Simulation summary

According to PBEsol+SOC, the Mg-Ta-Ru-Rh compound MgTaRuRh (F-43m, cubic) has a superconducting temperature at other mu star (0.10) of 0.00 K and a superconducting temperature at other mu star (0.16) of 0.00 K. At the r2SCAN level, Ba2ZnS2F2 (P-4m2) (at 300 K) shows a frequency below which heat is carried in 100 nm grains (50%) of 67 cm-1 and a frequency below which heat is carried in 100 nm grains (90%) of 206 cm-1. At the r2SCAN and PBEsol+U level, wurtz-kesterite Li2CoSnS4 shows an electronic permittivity of 5.65, an ionic permittivity of 2.31, a refractive index of 2.38, a birefringence of 0.074, a reflectance below the gap of 0.166 and an electronic polarisability of 24.6 Å³ per formula unit. According to r2SCAN+rVV10, CoFeS2 (cobalt iron sulfide) (Aem2, orthorhombic) has a highest phonon frequency of 371 cm-1, a highest longitudinal phonon frequency at gamma of 371 cm-1, a mean phonon frequency of 227 cm-1, a Debye temperature of the mean phonon frequency of 436 K, a widest phonon gap of 34 cm-1 and a zero point energy of 42.3 meV/atom.